r2SCAN on r2SCAN+rVV10 geometries gives a Mo atom (bonded to 2 O and 2 Cl, and to 2 O of the surface) of intact adsorbed MoO2Cl2 on amorphous InGaZnO₄ surface with OH at an areal density of 6.9 nm⁻² (coverage 0.86 per nm²) (remark: one small patch, and a learned potential made the glass; the surface is metastable, as it has a lower form; partly dissociated, with a bond stretched by over 18%; at best metastable, as a reacted form is lower; a bond of the surface opens) a Bader charge of Mo (ground state) of 2.62 e.